First-principles data

ordered TaAs<sub>0.5</sub>P<sub>0.5</sub> [P-6m2] | PBEsol | formation energy from the elements: -0.82 eV atom⁻¹
HfSnSe<sub>4</sub> [I-4], at the lattice parameters of HfSnS<sub>4</sub> | PBEsol | average nearest-neighbor distance: 2.511 Å | average Se-site bond length (2 nearest neighbors): 2.526 Å
Ca<sub>4</sub>Se<sub>3</sub>O [Pm-3m] | HSE06@PBE | computed energy band gap: 3.42 eV
CoCuAl<sub>3</sub> [P3m1] | r2SCAN | elastic tensor component C<sub>33</sub>: 302.2 GPa | elastic tensor component C<sub>44</sub>: 90.68 GPa | ħω_p (directional average): 4.749 eV | in-plane Drude plasma frequency: 5.143 eV | intraband plasma energy for polarisation parallel to the c axis: 3.841 eV | product of resistivity and electron mean free path, averaged over directions: 15.51 10⁻¹⁶ Ω m²
HfSn<sub>3</sub>O<sub>8</sub> [Immm] | PET-OMAD-S (machine-learned potential) | volume: 12.3 Å³/atom
VWSi4 [P4/mmm] | PBEsol | volume: 12.9 Å³/atom
β-cristobalite SiO<sub>2</sub> [I-42d], (001) biaxial strain, ε<sub>∥</sub> = +2%, ε<sub>⊥</sub> = 0 | non-SCC DFTB (tight binding) | strain energy: 1.719 meV atom⁻¹ | mean in-plane stress σ<sub>∥</sub> (positive = tensile): 0.963 GPa
CdCl2-type CdBr2 [R-3m], +4.5% uniaxial strain along [11-20], other dimensions held | r2SCAN+D3(BJ) (remark: doubtful) | directionally averaged hole effective mass (harmonic mean): 1.346 m0